Simulation summary

Task: estimate the r2SCAN result for TiSn3S8 in No. 166.
Answer: calculated smallest direct gap 0.816 eV